Simulation summary

When tetragonal IrRhYGe₂ [P4/nmm] is calculated with DFT (r2SCAN), the Ir quadrupolar coupling constant CQ (absolute value) is 151 MHz and the highest pure quadrupole resonance frequency of iridium is 75.4 MHz.